Computed values

Q: What does rVV10 give for a free-standing 2D crystal of ordered AuBr₀.₅I₀.₅ (P4₂cm) (4 ML) (remark: doubtful)?
A: The ionization potential is 3.7 eV.

Q: What does PBEsol+D3 give for a free-standing 2D crystal of B₇N₄P₃ (Cm) (1L)?
A: The ionization potential is 4.3 eV.

Task: estimate the HSE12s result for a (001) slab of ordered Cd₀.₅Hg₀.₅Te (Pnma) (slab thickness = 12.0 Å).
Answer: ionization potential 5.1 eV

Q: What does rev-vdW-DF2 give for a sheet of kermesite (Sb2OS2) (P-1) (1 layer)?
A: The ionization potential is 5.5 eV.

Task: estimate the vdW-DF2 result for a (112̄0)-oriented film of KCuCl₂ (~10 Å thick, indexed on the ordered crystal's axes, outermost K replaced by Rb).
Answer: ionization potential 5.5 eV

Task: estimate the HSE06 result for the (11-20) surface of Na6AsBi (P-6m2) (10.5 Å film).
Answer: ionization potential 3.5 eV

Q: What does r²SCAN give for a (100) slab of ordered Hg₀.₅Zn₀.₅Te (Pna2₁) (slab thickness = 7.7 Å)?
A: The ionization potential is 5.3 eV.

Q: What does PBEsol give for a (100) slab of ordered HgSe₀.₄Te₀.₆ (I4̄m2) (slab thickness = 9.0 Å)?
A: The ionization potential is 5.0 eV.

Q: What does r2SCAN+rVV10 give for a (010) slab of Tl₂HgSe₂ (Pbam) (slab thickness = 22.8 Å)?
A: The ionization potential is 5.3 eV.

Q: What does HSE06 give for a (010) slab of Sr₂GdO₄ (Pbam) (slab thickness = 15.1 Å)?
A: The ionization potential is 4.4 eV.

Q: What does HLE17 give for a free-standing 2D crystal of SiAsS (P1̄) (2 ML)?
A: The ionization potential is 6.8 eV.

Q: What does r²SCAN give for a (010) slab of Ba₂ZnSn (P2₁/m) (slab thickness = 12.0 Å)?
A: The ionization potential is 2.6 eV.

Task: estimate the SCAN+rVV10 result for a (112̄0) slab of Lu₂O₂Se (P6₃/mmc) (slab thickness = 3.7 Å).
Answer: ionization potential 6.1 eV

Q: What does r²SCAN give for a neutral Cl-on-Te antisite (ClTe) in a sheet of RhTeCl (36-atom host supercell) (remark: doubtful)?
A: The ionization potential is 4.8 eV.

Task: estimate the HISS result for the (100) surface of Cs2AuMnBr6 (I4/mmm) (3.9 Å film).
Answer: ionization potential 7.2 eV

Q: What does PBEsol give for a (112̄0) slab of SrHgSn (P6₃mc) (slab thickness = 4.9 Å)?
A: The ionization potential is 3.2 eV.

Q: What does r²SCAN give for the (110) surface of LiAlSe2 (I-42d) (6.2 Å film)?
A: The ionization potential is 6.2 eV.

Task: estimate the WC result for a (010)-oriented film of Ba₃In₂Bi₄ (~7 Å thick, indexed on the ordered crystal's axes, outermost In replaced by Ga).
Answer: ionization potential 3.4 eV

Task: estimate the LDA result for a (001) slab of CsAgCl₂ (Cmcm) (slab thickness = 11.1 Å).
Answer: ionization potential 5.8 eV

Q: What does optPBE-vdW give for a (100) slab of LuHOSe (P2₁/m) (slab thickness = 10.1 Å)?
A: The ionization potential is 5.4 eV.

Task: estimate the HSE06 result for a (112̄0) slab of ordered Cd₀.₂₅Zn₀.₇₅Te (R3m) (slab thickness = 8.7 Å).
Answer: ionization potential 5.8 eV

Task: estimate the HSE12s result for a free-standing 2D crystal of HfZrTiS₆ (Cm) (1L).
Answer: ionization potential 6.9 eV

Task: estimate the HSE06 result for the (100) surface of CsAlSe2 (C2/c) (10.6 Å film).
Answer: ionization potential 5.3 eV

Q: What does LDA give for a (100) slab of Li₂SrAsH (Cmcm) (slab thickness = 6.3 Å)?
A: The ionization potential is 4.1 eV.

Task: estimate the r²SCAN result for a free-standing 2D crystal of CaOBr (C2/m) (3 ML).
Answer: ionization potential 7.8 eV

Task: estimate the HSEsol result for the (110) surface of AlNbO4 (C2/c) (8.6 Å film).
Answer: ionization potential 7.3 eV

Q: What does SCAN+rVV10 give for a (010) slab of Na₂Cu₂ZrS₄ (C2/m) (slab thickness = 7.4 Å)?
A: The ionization potential is 5.0 eV.

Task: estimate the r2SCAN+SOC result for a (100) slab of ordered In₀.₅Ga₀.₅N (Pmc2₁) (slab thickness = 8.3 Å).
Answer: ionization potential 5.5 eV

Task: estimate the HSE12s result for a (001) slab of Ru₂ZnO₆ (P4₂/mnm) (slab thickness = 9.1 Å).
Answer: ionization potential 6.2 eV

Q: What does vdW-DF3-opt1 give for a (100) slab of Ca₂MgSe₃ (Immm) (slab thickness = 6.1 Å)?
A: The ionization potential is 4.3 eV.

Task: estimate the optB88-vdW result for a (010) slab of SrScCuTe₃ (P2₁/m) (slab thickness = 6.3 Å).
Answer: ionization potential 4.3 eV

Q: What does HSE06 give for a (100) slab of Zn₃SSeTe (Imm2) (slab thickness = 10.1 Å)?
A: The ionization potential is 5.8 eV.